Simulation summary

r2SCAN+rVV10 predicts that orthorhombic Cu₁₆Cd₈Sn₇RuTe₁₆S₁₆ (Fmm2, orthorhombic) has a ΔHf of -0.32 eV/atom. HSE06 gives monoclinic Na(O₂)₂ (P2/m, monoclinic) a ΔHf of -0.42 eV/atom. r2SCAN predicts that Y2MgCu2 (P4/mbm) has a ΔHf of -0.23 eV/atom. r2SCAN gives monoclinic copper zirconium tungsten nitride CuZr₂₄W₇N₄₈ (Cm, monoclinic) a ΔHf of -1.32 eV/atom. r2SCAN predicts that cubic vanadium iron silicide V₆FeSi (Pm-3, cubic) has a ΔHf of -0.28 eV/atom. r2SCAN+rVV10 gives monoclinic scandium tantalum germanide Sc₂Ta₃Ge₄ (P2₁/c, monoclinic) a ΔHf of -0.71 eV/atom. r2SCAN+rVV10 gives hexagonal zinc indium gallium oxide Zn₂InGaO₅ (P6₃/mmc, hexagonal) a ΔHf of -1.87 eV/atom. r2SCAN predicts that monoclinic calcium yttrium fluoride CaYF₅ (C2/c, monoclinic) has a ΔHf of -4.33 eV/atom. r2SCAN gives Mg7Hg2 (P-3m1) a ΔHf of -0.11 eV/atom. r2SCAN gives hexagonal zirconium tin silicide Zr₅Sn₃Si (P6₃/mcm, hexagonal) a ΔHf of -0.77 eV/atom. r2SCAN predicts that rhombohedral Tm₂MoAl₃ intermetallic (R-3m, rhombohedral) has a ΔHf of -0.45 eV/atom. r2SCAN gives rhombohedral AgAsO₃ (R-3, rhombohedral) a ΔHf of -0.98 eV/atom.